Simulation summary

SbNiO3 (P4mm) was studied in PBEsol, where its density of states within about 0.2 eV of the Fermi energy equals 0.411 states/eV per atom.